First-principles data

Within r2SCAN, K2B2Se3O10 (Pnma) is found to have an electrons per atom (filled shells, K 3p) of 6.0, a band centre from the valence band top (filled shells, K 3p) of -10.90 eV, an electrons per atom (filled shells, B 2p) of 1.1, a band centre from the valence band top (filled shells, B 2p) of -5.75 eV, an electrons per atom (filled shells, Se 4p) of 2.2 and a band centre from the valence band top (filled shells, Se 4p) of -4.66 eV.

Within r2SCAN, SrY2PdO6 (P2_1/c, No. 14) is found to have an electron mass (along b) of 1.7 m_e, an electron mass (at 14° from the normal to the bc plane) of 3.2 m_e and an electron mass (at 14° from c) of 4.8 m_e.

Within r2SCAN+rVV10, CrSeS (R3m) is found to have a unscreened plasma energy of free electrons of 3.27 eV, a least unscreened plasma energy over polarisations of 1.80 eV, a lowest plasmon of 6.91 eV, a sunlight absorbed by an opaque piece of 61 %, a daylight through a 10 nm film of 47 % and a width of hyperbolic range of 0.00 eV.

Within r2SCAN+U, MgMnV2O6 (C2/c) is found to have a volume of 11.5 Å³ per atom.